compound	case	functional	remark	result
Cu(111) (clean surface)	reaction MoO2(acac)2 → C10H13MoO6* + H* (by C-H scission; MoO2(acac)2 = bis(acetylacetonato)dioxomolybdenum), 1.48 nm² supercell, gas pressure 10 Pa	transition-state theory on optB88-vdW//r2SCAN+rVV10	r2SCAN+rVV10 missed its lab check on sticking probabilities; assumes that the H is carried off; from a constrained structure, not a true saddle; with estimated vibrations	log10(r_net / s⁻¹) per site at 150 °C, competing reactions neglected 0.4; log10(r_net / s⁻¹) per site at 250 °C, competing reactions neglected 2.1; log10(r_net / s⁻¹) per site at 350 °C, competing reactions neglected 1.4; log10(r_net / s⁻¹) per site at 450 °C, competing reactions neglected 0.8
bare Mo(110)	reaction C4H10O3P* → C4H10O2P* + O* at a full inhibitor layer of butylphosphonic acid (bound by BuPO3H2 → PC4H10O3* + ½ H2; 5.9 per nm²), 1.54 nm² cell	transition-state theory on optB88-vdW//r2SCAN+rVV10	r2SCAN+rVV10 missed its lab check on layers' densities and losses; a structure isn't fully relaxed; faster ways of decomposing weren't searched; other bonds change too; the product can fall back, so it assumes a further step that takes 1 s; the products may lie far above their lowest places; with estimated vibrations	log10(r_net / s⁻¹) per site at 250 °C, competing reactions neglected -0.8; log10(r_net / s⁻¹) per site at 350 °C, competing reactions neglected -0.6; log10(r_net / s⁻¹) per site at 450 °C, competing reactions neglected -0.5
amorphous SiO₂ surface bearing 4.1 OH groups per nm²	reaction C6H6O3P* + H* → C6H6 + HO3P* at a full inhibitor layer of phenylphosphonic acid (bound by PhPO3H2 + OH* → PC6H6O3* + H2O; 3.4 per nm²), 1.45 nm² of surface per supercell	transition-state theory on optB88-vdW//r2SCAN+rVV10	r2SCAN+rVV10 missed its lab check on layers' densities and losses; one patch of a glass that a learned potential made; other bonds change too; the loss may only thin the layer; the slab has a lower form; with estimated vibrations	log10(r_net / s⁻¹) per site at 150 °C, competing reactions neglected -22.3; log10(r_net / s⁻¹) per site at 250 °C, competing reactions neglected -15.6; log10(r_net / s⁻¹) per site at 350 °C, competing reactions neglected -11.0; log10(r_net / s⁻¹) per site at 450 °C, competing reactions neglected -7.7
amorphous HfO2 with 6.7 F per nm²	reaction MoO2Cl2 → MoO2Cl* + Cl* at a full inhibitor layer of butanethiol (bound by BuSH + F* → C4H9S* + HF; 4.2 per nm²), 1.19 nm² cell, gas at 10 Pa	transition-state theory on r2SCAN+rVV10	not checked against measurements; from a constrained structure, not a true saddle; one patch of a glass that a learned potential made; other bonds change too; the product can fall back, so it assumes a further step that takes 1 s; the slab has a lower form; with estimated vibrations	log10(r_net / s⁻¹) per site at 250 °C, competing reactions neglected -11.4; log10(r_net / s⁻¹) per site at 400 °C, competing reactions neglected -11.8; log10(r_net / s⁻¹) per site at 550 °C, competing reactions neglected -12.0